Computed values

- gas-phase dissociative ionization e⁻ + WCl5(OEt) → WCl5 + OEt⁺ (rearranged) + 2 e⁻: r2SCAN-D4//ωB97X-D3(BJ) (remark: not checked against measurements) 0 K thermochemical threshold energy 9.39 eV
- gas-phase dissociative ionization e⁻ + CuCp(OH) → CuCp + OH⁺ + 2 e⁻: ωB97M-V//ωB97X-D3(BJ) (remark: not checked against measurements; the double hybrid and the other functionals disagree) 0 K thermochemical threshold energy 15.80 eV
- the gas-phase ion-pair formation e⁻ + ZnH(tBu) → ZnH⁻ + tBu⁺ + e⁻: CCSD(T)//ωB97X-D3(BJ) (remark: not checked against measurements) 0 K thermochemical threshold energy 8.76 eV
- the gas-phase dissociative electron attachment e⁻ + CrOBr2 → CrBr2 + O⁻: ωB97M-V//ωB97X-D3(BJ) (remark: not checked against measurements; unsure, as CCSD(T) disagrees) 0 K thermochemical threshold energy 2.86 eV
- dissociative electron capture by gaseous MoOBr4 to give MoOBr3 + Br⁻: B2GP-PLYP-D3(BJ)//ωB97X-D3(BJ) (remark: not checked against measurements) 0 K thermochemical threshold energy -1.62 eV
- SnCl2⁻ formation through loss of neutral NH2 in DEA to gaseous SnCl2(NH2): B2GP-PLYP-D3(BJ)//ωB97X-D3(BJ) (remark: not checked against measurements) 0 K thermochemical threshold energy -0.38 eV
- gas-phase electron-impact dissociative ionization e + AsFCl → AsCl⁺ + F + 2e: PBE0-D3(BJ)//ωB97X-D3(BJ) (remark: not checked against measurements) 0 K thermochemical threshold energy 13.28 eV
- gas-phase electron-impact dissociative ionization InCl(AsH3) + e⁻ → Cl⁺ + In(AsH3) + 2e⁻: ωB97M-V//ωB97X-D3(BJ) (remark: not checked against measurements) 0 K thermochemical threshold energy 17.54 eV
- gas-phase electron-impact dissociative ionization e + AsF2Br → AsF2⁺ + Br + 2e: PBE0-D3(BJ)//ωB97X-D3(BJ) (remark: not checked against measurements) 0 K thermochemical threshold energy 12.04 eV
- gas-phase dissociative electron attachment e⁻ + GeH2(iPr) → GeH2⁻ + iPr: ωB97M-V//ωB97X-D3(BJ) (remark: not checked against measurements) 0 K thermochemical threshold energy 0.78 eV
- gas-phase electron-impact dissociative ionization LuI3 + e⁻ → I⁺ + LuI2 + 2e⁻: B2GP-PLYP-D3(BJ)//ωB97X-D3(BJ) (remark: not checked against measurements; includes a large, rough spin-orbit shift) 0 K thermochemical threshold energy 14.09 eV
- gas-phase electron-impact dissociative ionization TaCl(OH) + e⁻ → Cl⁺ + Ta(OH) + 2e⁻: ωB97M-V//ωB97X-D3(BJ) (remark: not checked against measurements; a ground state's spin is unsure) 0 K thermochemical threshold energy 18.01 eV